Computed values

HSE06 run on 4H-SiC in P63mc, As on Si's site next to O on C's site, in its lowest form at each charge (remark: not checked against measurements) finished: transition level above valence band (+2/+1) = 0.58 eV, pressure coefficient of the transition level's height above the valence band (+2/+1) = 4 meV/GPa, pressure coefficient of the transition level's depth below the conduction band (+2/+1) = -2 meV/GPa
HSE06 run on alpha-Ga2O3 in #167, Ni_Ga (remark: less sure for a partly filled d or f shell; a charge may not be stable; the carriers may be the host's own; the host's gap may be too narrow; this method missed its lab check) finished: transition level above valence band (+3/+2) = 0.01 eV, transition level below conduction band (+3/+2) = 4.63 eV, transition level above valence band (+2/+1) = 0.14 eV, transition level below conduction band (+2/+1) = 4.50 eV
DD-r2SCAN run on bixbyite In2O3 in #206, (Al_In–N_O) defect complex, ground-state structure at each charge state q (remark: its two charges lie on unlike sites or axes; not checked against measurements) finished: transition level above valence band (+1/0) = 2.21 eV, pressure coefficient of the transition level's height above the valence band (+1/0) = -3 meV/GPa, pressure coefficient of the transition level's depth below the conduction band (+1/0) = 39 meV/GPa
r2SCAN+rVV10 on r2SCAN geometries run on extra In atom in borosilicate glass with four B to 15 Si, average of the lowest-energy sites of the cells (remark: not checked against measurements; the glass is a bond-switching model; inside a band) finished: transition level above valence band (+3/+1) = -0.27 eV
HSE06 on r2SCAN geometries run on additional Tl atom in organosilicate glass (SiCOH) with a 25% fraction of CH2 bridging groups, average of the lowest-energy sites of the cells (remark: not checked against measurements; the glass is a bond-switching model) finished: transition level above valence band (+1/0) = 4.41 eV
HSE06 run on c-BAs, Ni_B (remark: less sure for a partly filled d or f shell; this method missed its lab check) finished: transition level above valence band (+1/0) = 0.14 eV, transition level below conduction band (+1/0) = 1.69 eV, transition level above valence band (0/-1) = 0.61 eV, transition level below conduction band (0/-1) = 1.21 eV
HSE06 run on beta-Si3N4, (O_N–O_i) defect complex, ground-state structure at each charge state q (remark: not checked against measurements) finished: transition level above valence band (0/-1) = 1.26 eV, pressure coefficient of the transition level's height above the valence band (0/-1) = -7 meV/GPa, pressure coefficient of the transition level's depth below the conduction band (0/-1) = 21 meV/GPa
DD-RSH-CAM run on tetragonal BaTiO3, Ta_Ti (remark: the perfect host is probably unstable at 0 K; spin-orbit coupling matters here, and is left out; less sure for a partly filled d or f shell; this method missed its lab check) finished: transition level above valence band (+1/0) = 3.56 eV, transition level below conduction band (+1/0) = 0.79 eV
HSE06 run on nitrogen substituting for oxygen in amorphous InGaZnO4 generated with a cooling rate of 270 K/ps, at the oxygen position bound to zinc at 1.89, 1.95 and 2.10 Å and to indium at 2.17 Å before defect formation (remark: a learned potential made the glass; not checked against measurements, and a related check on crystals missed; one site in one model) finished: transition level above valence band (+1/-1) = 1.42 eV
HSE06 run on Zn_Ga point defect in suspended monolayer GaSe (remark: such values missed their lab check) finished: transition level above valence band (+1/0) = 0.57 eV, transition level below conduction band (+1/0) = 2.28 eV, transition level relative to the vacuum level (+1/0) = -5.75 eV, transition level above valence band (0/-1) = 1.04 eV, transition level below conduction band (0/-1) = 1.80 eV, transition level relative to the vacuum level (0/-1) = -5.27 eV
dielectric-dependent range-separated hybrid r2SCAN run on an adatom of Sn on free-standing monolayer 2H-MoTe2 (remark: such values missed their lab check) finished: transition level above valence band (+2/+1) = 0.12 eV, transition level below conduction band (+2/+1) = 1.79 eV, transition level relative to the vacuum level (+2/+1) = -5.28 eV, transition level above valence band (+1/0) = 0.77 eV, transition level below conduction band (+1/0) = 1.13 eV, transition level relative to the vacuum level (+1/0) = -4.62 eV
DD-RSH-CAM run on ferroelectric orthorhombic HfO2, Sn_Hf finished: transition level above valence band (0/-2) = 5.26 eV, transition level below conduction band (0/-2) = 1.84 eV
DD-RSH-CAM run on Ge, Ti_i (remark: an unsure finite-size correction; a lower state may be missing; spin-orbit coupling matters here, and is left out; less sure for a partly filled d or f shell; a charge may not be stable; this method missed its lab check) finished: transition level above valence band (+2/+1) = 0.14 eV, transition level below conduction band (+2/+1) = 0.57 eV
rev-vdW-DF2 run on As_Se point defect in suspended monolayer InSe (remark: such values missed their lab check) finished: transition level above valence band (+1/0) = -0.09 eV, transition level below conduction band (+1/0) = 1.55 eV, transition level relative to the vacuum level (+1/0) = -6.25 eV, transition level above valence band (0/-1) = 0.75 eV, transition level below conduction band (0/-1) = 0.71 eV, transition level relative to the vacuum level (0/-1) = -5.41 eV
G0W0 from r2SCAN + r2SCAN+rVV10 relaxation energies run on 2H-WS2 in P63/mmc, Y on W's site (remark: less sure for a partly filled d or f shell; the carriers may be the host's own; a doubtful quasiparticle; not converged with the cell's size; not checked against measurements) finished: transition level above valence band (0/-1) = 0.18 eV
HSE06 run on GaAl7N8 in #8, B_N, ordered alloy, 4b site with 3 Al and 1 Ga nearest neighbors at an average distance of 1.90 Å (remark: the host's gap may be too narrow) finished: transition level above valence band (+1/0) = 1.74 eV, transition level below conduction band (+1/0) = 3.49 eV, transition level above valence band (0/-1) = 2.71 eV, transition level below conduction band (0/-1) = 2.52 eV, transition level above valence band (-1/-2) = 3.58 eV, transition level below conduction band (-1/-2) = 1.65 eV